{"compound": "wurtzite AlN", "system": "complex of C on the N site and Ca on the Al site, charge 0", "method": "r2SCAN", "N Bader charge (mean of 2 atoms, 3.5 Å from defect centre) [e]": -2.39, "N Bader charge (mean of 2 atoms, 3.6 Å from defect centre) [e]": -2.31, "Al Bader charge (mean of 2 atoms, 4.3 Å from defect centre) [e]": 2.40}